crystal, case, method, remark, "ALD window lower temperature limit, 50–400 °C scan [°C]"
molybdenum thermal ALD on the Mo(111) surface by alternating Mo(C6H6)2 and O2 pulses, "doses: 10 Pa for 2 s then 100 Pa for 10 s, with 5 s purges", a mean-field microkinetic model on optB88-vdW//rev-vdW-DF2 (worse than guessing on published processes), "this model missed its lab check; the growth of metal is probably false, as such processes give oxides; the model has no sink for the precursor's carbon, so any that stays limits growth; saturation is unsure, as dense layers rebuild the surface", 350
thermal Ni ALD on Ni(111) with CpNiNO dosed before H2O2, "doses: 10 Pa for 2 s then 100 Pa for 10 s, with 5 s purges", a mean-field microkinetic model on rev-vdW-DF2 (worse than guessing on published processes), "this model missed its lab check; may miss an oxide, with no Hubbard U; the model has no sink for the precursor's carbon, so any that stays limits growth; the precursor may go on decomposing, so the real window may end far lower; the film may be impure", 250
rhodium deposition on Rh(100) via successive Rh(EtCp)(chd) and O2 thermal ALD half-cycles, "doses: 10 Pa for 2 s then 100 Pa for 10 s, with 5 s purges, chd: 1,3-cyclohexadiene", a mean-field microkinetic model on rev-vdW-DF2 (worse than guessing on published processes), "this model missed its lab check; the model has no sink for the precursor's carbon, so any that stays limits growth; saturation is unsure, as dense layers rebuild the surface; the precursor may go on decomposing, so the real window may end far lower; the film may be impure", 175